Within DD-PBE0 on HSE06 geometries, a La_Zr center in m-ZrO₂ (charge +2, spin 3/2, about C1 symmetry, nucleus: Zr with 7 O at 2.01 to 2.35 Å, 6.66 Å from the atom with the most spin) (remark: a lower, rearranged state exists; the isotropic part lacks core polarization) is found to have a b(⁹¹Zr) (axial hf coupling, A∥ = a + 2b) of -0.44 MHz.